Computed values

Task: estimate the transition-state theory on HSE06-D3(BJ)//r2SCAN+rVV10 (no better than guessing on published processes) result for the initial uptake of (tert-butyl)phosphine with no inhibitor on H/Ge(100)-(2×1) (1 H per dimer atom) vs a-SiO2 (OH density 4.1 nm⁻²) (under 10 Pa of precursor) (remark: r2SCAN+rVV10 missed its lab check on sticking probabilities; first steps on ideal surfaces, not a film's selectivity; one patch of a glass that a learned potential made; the limits are for a further step that takes 1 s or no time; the slab has a lower form; this approach missed its lab check on selectivity; uptake on SiO2 may be too low).
Answer: lower limit of the log10 uptake rate ratio (H-terminated Ge/SiO2) at 400 °C 3.8, lower limit of the log10 uptake rate ratio (H-terminated Ge/SiO2) at 500 °C 2.5, lower limit of the log10 uptake rate ratio (H-terminated Ge/SiO2) at 600 °C 2.4, upper limit on the base-10 logarithm of the ratio of precursor uptake rates on hydrogen-passivated germanium versus SiO2 at 400 °C 10.9, upper limit on the base-10 logarithm of the ratio of precursor uptake rates on hydrogen-passivated germanium versus SiO2 at 500 °C 9.6 and upper limit on the base-10 logarithm of the ratio of precursor uptake rates on hydrogen-passivated germanium versus SiO2 at 600 °C 8.7